DFT results

Q: What does HSE06 give for a F–Ga defect pair (F_O–Ga_Zr) in monoclinic zirconium oxide (charge -1, spin 1/2, on the O site with 3 Zr at a mean 2.09 Å, about C1 symmetry, nucleus: Zr with 7 O at 2.03 to 2.30 Å, 3.44 Å from the atom with the most spin) (remark: this charge is never the stable one)?
A: The quadrupole coupling eQVzz/h of ⁹¹Zr is -29.5 MHz, the field-gradient asymmetry η is 0.46, the net spin on the atom (in its Voronoi cell) is 0.017 electrons, the net s spin on the atom (in its PAW sphere) is 0.001 electrons and the net d spin on the atom (in its PAW sphere) is 0.013 electrons.